- tetragonal Li10 Mg4 O9 (space group P4₂/nmc): r2SCAN electron effective mass for density of states calculations 0.58 m0, N_c at 300 K 1.1e+19 cm⁻³, splitting between the lowest and second-lowest conduction bands 0.83 eV, hole effective mass 7.0 m0, hole DOS mass m_dh 14 m0, N_v at 300 K 1.3e+21 cm⁻³